DFT results

We ran r2SCAN meta-GGA on argon at the (10-12)[1-210] symmetric tilt grain boundary in hcp ruthenium (area per solute atom of 0.69 nm²) (remark: not checked against measurements) and found that its segregation energy to the free surface, referenced to a substitutional solute in bulk Ru, most favourable site on either fracture surface (negative favours segregation) is -9.08 eV.
When Sn at the coincidence interface of Ru(0001) with two sheets of graphene (one solute atom per 0.82 nm², matched at 13:16 surface cells, rotated by 13.9°, graphene strained by -1% and -1%) is calculated with r²SCAN+rVV10 (remark: not checked against measurements; an idealized interface, with no sites tried inside the graphene), the free-surface segregation energy from a substitutional site in bulk Ru (negative if bound) (solute on the graphene fracture surface) is 2.27 eV.
We ran r2SCAN meta-GGA on sulfur at the coincidence-lattice interface between Ru(0001) and the N-terminated (000-1) face of wurtzite-structure AlN (one solute per 0.76 nm² of interface, lattice-matched at 4:3 surface cells with a 30° twist, mismatch strain of 0.5% and 0.5% taken up by AlN) (remark: not checked against measurements; an idealized interface, with no sites tried inside the AlN; includes a transfer of charge that parted faces wouldn't have) and found that its free-surface segregation energy of a substitutional solute in bulk ruthenium, segregated to the AlN fracture surface (negative if bound) is -2.95 eV.